First-principles data

PBEsol on HSE06 geometries gives a fluorine–niobium defect pair ($\mathrm{F_{O}}$–$\mathrm{Nb_{Zr}}$) in monoclinic zirconium dioxide (P2$_{1}$/c) (charge +1, spin 1/2, on the O site with 3 Zr at a mean 2.09 Å, about C1 symmetry, nucleus: Zr with 7 O at 2.05 to 2.31 Å, 3.5 Å from the atom with the most spin) (remark: hardly checked against measurements for such a metal; the isotropic part is numerically unsure by about 3 MHz; the isotropic part lacks core polarization) an isotropic ⁹¹Zr hyperfine coupling a of -5.98 MHz.